DFT results

orthorhombic Sc₆Rh₅Ga (Immm, #71) / r²SCAN / small-sphere absorption in water over the 400–700 nm range: 22 μm²/μm³ / small-sphere absorption in water over the 700–1350 nm range: 5.6 μm²/μm³
orthorhombic Ca₂CuAu₃ (Fmmm, #69) / r²SCAN / small-sphere absorption in water over the 400–700 nm range: 23 μm²/μm³ / small-sphere absorption in water over the 700–1350 nm range: 12 μm²/μm³
orthorhombic NaPd₃H₂ (Cmmm, #65) / r²SCAN / small-sphere absorption in water over the 400–700 nm range: 24 μm²/μm³ / small-sphere absorption in water over the 700–1350 nm range: 7.6 μm²/μm³
NiRhSn4 (P4/mmm) / r²SCAN / small-sphere absorption in water over the 400–700 nm range: 15 μm²/μm³ / small-sphere absorption in water over the 700–1350 nm range: 6.0 μm²/μm³
orthorhombic ScHf₅Zr₂ (Fmm2, #42) / r²SCAN / small-sphere absorption in water over the 400–700 nm range: 12 μm²/μm³ / small-sphere absorption in water over the 700–1350 nm range: 4.7 μm²/μm³
Ti₂CS MAX phase / r²SCAN / small-sphere absorption in water over the 400–700 nm range: 19 μm²/μm³ / small-sphere absorption in water over the 700–1350 nm range: 6.4 μm²/μm³
tetragonal SrLa₂Bi₉ (P4/mmm, #123) / r2SCAN+rVV10 / small-sphere absorption in water over the 400–700 nm range: 14 μm²/μm³ / small-sphere absorption in water over the 700–1350 nm range: 3.4 μm²/μm³
tetragonal HfRh₂Ir (P4/mmm, #123) / r²SCAN / small-sphere absorption in water over the 400–700 nm range: 12 μm²/μm³ / small-sphere absorption in water over the 700–1350 nm range: 3.7 μm²/μm³